According to PBEsol, an atomically thin sheet of AuH₄CoO₄ (space group P1̄) (2L) has a calculated smallest direct gap of 0.740 eV.
At the PBEsol level, the (111) surface of cesium zirconium iodide Cs₂ZrI₆ (space group Fm3̄m) (thickness t = 13.3 Å) shows an ionization energy of 5.59 eV.
According to RPBE+D3, a (111)-oriented C surface (space group Fd3̄m) (14.4-Å-thick slab passivated with hydrogen) has an electron affinity of 0.87 eV.
According to HSE06, substitutional vanadium on the titanium site in GeTiO₄ (space group Cmmm) (1 out of 4) (remark: doubtful) has a calculated widest gap near the Fermi level of 2.754 eV.
In experiments on ZrN (Fm-3m), a = 4.62 Å (NaCl type (B1)) and the density is 7.349 g/cm³ (NaCl type, X-ray density). At the PBE level, B1 ZrN shows a lattice constant a of 4.596 Å, a density of 7.197 g/cm³, a mean distance to the nearest neighbour of 2.298 Å and a shortest distance between two atoms of 2.298 Å.
According to PBE, a (101̄0)-oriented wurtzite MgTe surface (thickness t = 11.9 Å) has an electron affinity of 3.32 eV.
At the r2SCAN level, GaNbO4 (space group I-4m2) shows a formation energy of -2.49 eV/atom.
At the GFN1-xTB (tight binding) level, B substituting for Si (site 8 of 8) in GeSi2 (space group Cm) (1 in 16) shows a calculated widest gap near the Fermi level of 0.214 eV and a calculated gap between filled and empty levels of 0.000 eV.